Calculated properties

At the r²SCAN level, Ga at the bcc Mo Σ3(110) twist grain boundary (solute coverage of one atom per 0.84 nm²) (remark: only its sign was checked against measurements) shows a Δ(2γ_int) per solute atom in the Rice-Wang model, solute at its most stable site on either fracture surface (negative = embrittling) of -1.10 eV and a change in the Griffith work of interfacial separation due to the solute (most stable site on either fracture surface) of -0.21 J m⁻².
At the r²SCAN level, H at the Σ5 (001) twist grain boundary in fcc Cu (solute coverage of one atom per 0.64 nm²) (remark: only its sign was checked against measurements) shows a Rice-Wang change in work of separation per solute atom, solute left in its as-cleaved position (negative if embrittling) of -0.38 eV and a ΔW_sep (solute at its as-cleaved surface site) of -0.10 J m⁻².